First-principles data

* surface-bound SiCl on the (111) facet of molybdenum, slab area 1.2 × 10⁻¹⁴ cm² per cell: rev-vdW-DF2 (remark: at best metastable in rev-vdW-DF2) Φ(θ = 9.2 nm⁻²) 5.53 eV, layer-averaged Bader charge of the adsorbates at a surface density of 9.2 nm⁻² -0.29 e, Φ(θ = 11.6 nm⁻²) 5.47 eV, layer-averaged Bader charge of the adsorbates at a surface density of 11.6 nm⁻² -0.19 e